PBE gives monoclinic Ag (space group C2/m) a density of states within about 0.4 eV of the Fermi level of 0.273 states/eV per atom.